Task: estimate the r²SCAN molecular dynamics result for one impact of a neutral 25 eV Ar atom on freestanding graphene (normal incidence, aimed at a point 0.1 Å from the middle of the widest gap between the top atoms, trajectory passing 1.32 Å and 1.36 Å from two topmost C atoms, slab at 0 K) (remark: not checked against measurements; one trajectory, not a mean).
Answer: number of the slab's bonds left broken 0.00

Task: estimate the r²SCAN molecular dynamics result for one impact of a neutral 25 eV H atom on bare amorphous Al2O3 (incident along the normal, on a line that passes 0.79 Å from O 0.6 Å below the top and 0.88 Å from Al 1.2 Å below the top, slab at 0 K) (remark: not checked against measurements; the slab is thin for this impact; one trajectory, not a mean; a learned potential made the glass).
Answer: number of the slab's bonds left broken 0.00

Task: estimate the r²SCAN molecular dynamics result for one impact of a neutral 25 eV Ar atom on Mo(110) with 0.5 ML O in threefold hollows, (2×1) (incident along the normal, on a line that passes 0.97 Å from Mo 0.1 Å below the top and 1.70 Å from Mo at the top, slab at 0 K) (remark: not checked against measurements; one trajectory, not a mean).
Answer: number of the slab's bonds left broken 0.00

Task: estimate the r²SCAN molecular dynamics result for one impact of a neutral 25 eV Cl atom on uncovered (-111) face of HfO2 in the monoclinic phase (normal incidence, aimed 0.1 Å from the highest Hf atom, on a line passing 1.69 Å from O at the top and 0.10 Å from Hf 0.9 Å below the top, slab at 0 K) (remark: not checked against measurements; one trajectory, not a mean).
Answer: number of the slab's bonds left broken 0.00

Task: estimate the r²SCAN molecular dynamics result for one impact of a neutral 25 eV Cl atom on (100) face of TiN with no adsorbed species (normal incidence, impact line 1.08 Å from a top N atom and 1.12 Å from a Ti atom 0.2 Å below the top, slab at 0 K) (remark: not checked against measurements; an atom too slow to escape was removed all the same; one trajectory, not a mean).
Answer: number of the slab's bonds left broken 0.00

Q: What does r²SCAN molecular dynamics give for one impact of a neutral 25 eV Ar atom on SiO2(101) (α-cristobalite), 4.9 nm⁻² single silanols + 2.5 nm⁻² added HCl (incident along the normal, on a line that passes 1.64 Å from O 0.3 Å below the top and 1.97 Å from H at the top, slab at 0 K) (remark: not checked against measurements; a longer run might end differently; one trajectory, not a mean)?
A: The number of the slab's bonds left broken (between the atoms that remain, after relaxing) is 1 and the number of new bonds in the slab (between the atoms that remain, after relaxing) is 2.

Q: What does r²SCAN molecular dynamics give for one impact of a neutral 50 eV Ar atom on GaN(0001), with three Cl for every four top Ga atoms (incident along the normal, on a line that passes 1.65 Å from Cl 1.8 Å above the top and 1.91 Å from Cl 1.8 Å above the top, slab at 0 K) (remark: not checked against measurements; a longer run might end differently; one trajectory, not a mean)?
A: The number of the slab's bonds left broken (between the atoms that remain, after relaxing) is 7 and the number of new bonds in the slab (between the atoms that remain, after relaxing) is 3.